DFT results

| crystal | space group | system | method | remark | defect formation enthalpy ΔH_f [eV] |
|---|---|---|---|---|---|
| Ta3Nb3W2C4 | P3m1 | neutral Ta vacancy (site 2 of 3), 48-atom cell, from the pure elements | PBEsol | - | 4.69 |
| Si2CGe | Cm | neutral Si vacancy (site 8 of 8), 48-atom cell, from the pure elements | LDA | doubtful: it includes the strain energy of another functional's geometry | 0.54 |
| KTlTe5 | Cm | neutral K vacancy, 28-atom cell, from the pure elements | r2SCAN | doubtful: it includes the strain energy of another functional's geometry | 2.67 |
| In₅Al₂N₂P₅ | Imm2 | neutral Hᵢ, 28 atoms per supercell, pure elements as reference | r²SCAN+D4 | doubtful: it includes the strain energy of another functional's geometry | 1.64 |
| Cd3Zn2S4Te | Imm2 | neutral Cd vacancy (site 3 of 3), 30-atom cell, from the pure elements | r2SCAN | - | 4.10 |
| Ca₆GeO₈ | Fm3̄m | neutral Ge_Ca, 30 atoms per supercell, pure elements as reference | rMS-RPBEl | doubtful: it includes the strain energy of another functional's geometry | 4.36 |
| LiAlPb₂O₆ (lithium aluminum lead oxide) | R3 | neutral V_Pb (site 1 of 2), 40 atoms per supercell, pure elements as reference | r2SCAN | - | 8.32 |
| ordered Ga₂.₅Al₀.₅N₂P | P3 | neutral V_N (next to 1 Al and 3 Ga), 36 atoms per supercell, pure elements as reference | r2SCAN | - | 3.33 |